AuInSn2 (Cmcm)
functional: r²SCAN
interband ε2 at 3 eV: 9.0
interband ε2 at 5 eV: 2.7